Formula  Symmetry  Theory  Result
Ni2In-type NiMnGe  -  r2SCAN meta-GGA  average QTAIM charge of Mn 0.75 e; average QTAIM charge of Ni -0.43 e; average QTAIM charge of Ge -0.33 e
KCrO6I  No. 14  r2SCAN+rVV10  average QTAIM charge of K 0.89 e; average QTAIM charge of Cr 2.18 e; average QTAIM charge of I 2.72 e; average QTAIM charge of O -0.96 e
Cs2CdSe2O6  No. 166  r2SCAN meta-GGA  average QTAIM charge of Cs 0.88 e; average QTAIM charge of Cd 1.37 e; average QTAIM charge of Se 1.96 e; average QTAIM charge of O -1.17 e
MoNaFr2F6  No. 225  r2SCAN+U  average QTAIM charge of Fr 0.94 e; average QTAIM charge of Na 0.92 e; average QTAIM charge of Mo 2.14 e; average QTAIM charge of F -0.82 e
SiC6N4H8F6  No. 65  r2SCAN+rVV10  average QTAIM charge of Si 3.41 e; average QTAIM charge of C 0.34 e; average QTAIM charge of N -0.86 e; average QTAIM charge of H 0.40 e; average QTAIM charge of F -0.87 e
Ir2NiCr2  No. 12  r2SCAN meta-GGA  average QTAIM charge of Cr 0.90 e; average QTAIM charge of Ni -0.06 e; average QTAIM charge of Ir -0.87 e
AuLiSb  No. 216  r2SCAN meta-GGA  average QTAIM charge of Li 0.87 e; average QTAIM charge of Au -0.70 e; average QTAIM charge of Sb -0.18 e
Tl2CN2  No. 2  r2SCAN+rVV10  average QTAIM charge of Tl 0.64 e; average QTAIM charge of C 1.69 e; average QTAIM charge of N -1.48 e
PtKCsP2  No. 63  r2SCAN+rVV10  average QTAIM charge of Cs 0.74 e; average QTAIM charge of K 0.78 e; average QTAIM charge of Pt -0.44 e; average QTAIM charge of P -0.54 e
Na2UO3  C2/m  r2SCAN+U  average QTAIM charge of Na 0.87 e; average QTAIM charge of U 2.45 e; average QTAIM charge of O -1.40 e
InPd2Te3  No. 164  r2SCAN+rVV10  average QTAIM charge of Pd -0.28 e; average QTAIM charge of In 0.64 e; average QTAIM charge of Te -0.03 e
Ga3Au7  No. 186  r2SCAN meta-GGA  average QTAIM charge of Au -0.33 e; average QTAIM charge of Ga 0.76 e
RbNp2Cl8  P-1  r2SCAN+U  average QTAIM charge of Rb 0.89 e; average QTAIM charge of Np 2.29 e; average QTAIM charge of Cl -0.68 e
MnY6Si2S14  No. 143  r2SCAN meta-GGA  average QTAIM charge of Y 2.05 e; average QTAIM charge of Mn 1.22 e; average QTAIM charge of Si 2.72 e; average QTAIM charge of S -1.36 e
Ir2Ba5O9  No. 150  r2SCAN meta-GGA  average QTAIM charge of Ba 1.55 e; average QTAIM charge of Ir 1.57 e; average QTAIM charge of O -1.21 e
VNb4Ti  No. 2  r2SCAN meta-GGA  average QTAIM charge of Ti 0.83 e; average QTAIM charge of Nb -0.23 e; average QTAIM charge of V 0.10 e